{"formula": "WC", "sg": "P-6m2", "case": "free-standing 0.99 nm thick (0001) film, 7 atomic layers, both faces W-terminated, 300 K, current along [1-100]", "xc": "RPBE on rescaled r2SCAN geometries", "remark": "not checked against measurements", "ballistic conductance per unit width [G₀/nm]": 6.26, "ballistic Landauer conductance per cross-sectional area G/A [×10¹⁵ S/m²]": 0.485, "bulk-normalized ballistic conductance per area": 1.76, "conductivity normalised by its bulk value at the same constant τ": 1.75}
{"formula": "dehydrated a-SiO2 (strained, exposed Si sites, 1.4 free OH nm⁻²)", "case": "O atom (bonded to O and Si of the surface) of adsorbed atomic O, coverage 0.69 per nm²", "xc": "PBEsol ΔSCF on r2SCAN+rVV10 geometries", "remark": "not checked against measurements; one small patch, and a learned potential made the glass; the surface is metastable, as it has a lower form; a bond of the surface opens; less sure, as electrons probably drifted into a level that the hole pulls down", "O 1s binding energy shift relative to O bonded to 2 H in gas-phase H2O [eV]": -0.46}
{"formula": "Zr", "sg": "P6_3/mmc, no. 194", "case": "silicon on a lattice site", "xc": "optB86b-vdW on r2SCAN geometries", "remark": "not checked against measurements", "dissolution energy of Si, referenced to bulk Si [eV]": -1.07}
{"formula": "a-HfO2 slab with 6.7 surface OH per nm²", "case": "reaction C6H5S* + H* → PhSH at a full inhibitor layer of benzenethiol (bound by PhSH + OH* → C6H5S* + H2O; 4.2 per nm²), 1.19 nm² cell", "xc": "HSE06-D3(BJ)//r2SCAN+rVV10", "remark": "r2SCAN+rVV10 missed its lab check on layers' densities and losses; one patch of a glass that a learned potential made", "energy barrier to reaction [eV]": 0.64, "reaction energy to the adsorbed products [eV]": 0.32, "energy of reaction to the separated products [eV]": 1.68, "desorption energy of the gaseous by-product [eV]": 1.36}